DFT results

K2Li2TiSe4 in C222; DFT (PBEsol) (remark: doubtful); mean electron mass 1.43 electron masses
Ag₂SnGeBr₆ in R3, No. 146; r2SCAN+SOC; mean electron mass 1.02 electron masses
LiYS2 in I-42d; EV93; mean electron mass 0.95 electron masses
Ca2Cd2AsS2Cl in Imm2; r2SCAN+D3(BJ)-ATM; mean electron mass 0.21 electron masses